Computed values

| Formula | Space group | Functional | Remark | ΔH_mix relative to Al6N5P (R3) and Ga6N5P (R3) [meV atom⁻¹] |
|---|---|---|---|---|
| triclinic Al3Ga3N5P | P1 | PBEsol+D3 | doubtful: it includes the strain energy of another functional's geometry | -7.379 |
| triclinic AlGa5N5P | P1 | PBEsol+D3 | doubtful: it includes the strain energy of another functional's geometry | 3.771 |